At the ωB97X-D3(BJ) level, RhClF2 + HF → RhF3 + HCl (gas-phase protonolysis) shows a length of the newly formed Rh–F bond in the first product of 1.81 Å, a Mayer bond order of the new Rh-F bond in the first product of 0.85, a net atomic charge of Rh in the first product by Hirshfeld partitioning of 0.75 e, a distance between the newly bonded H and Cl atoms in the second product of 1.28 Å and a MBO of the newly formed H–Cl bond in product 2 of 0.99.